Computed values

| Crystal | Functional | Remark | Dissociation constant (pKa, 25 °C) |
|---|---|---|---|
| the aqueous equilibrium [Al(OH)2(H2O)3]⁺ ⇌ [Al(OH)3(H2O)2] + H⁺ | DLPNO-CCSD(T)/CBS//B3LYP-D4 plus ωB97M-V/SMD solvation with no outer waters and a literature proton hydration energy | the same calculation in ωB97M-V/SMD missed its lab check; the method's mean absolute error on like measurements is 4.4 log units | 2.6 |